Calculated properties

| crystal | space group | theory | result |
|---|---|---|---|
| Bi2InAlSe6 | P3m1, no. 156 | optB86b-vdW | ρ 6.25 g/cm^3; decomposition energy ΔE_d (compound minus competing phases) 46 meV per atom |
| KCu6Se6 | Fmmm, no. 69 | r²SCAN | volume per atom 24.2 Å3/atom |